[GGA-PBEsol] Sr2PdO4 in Cmmm (remark: without LO-TO splitting): ω_max(Γ) = 499 cm-1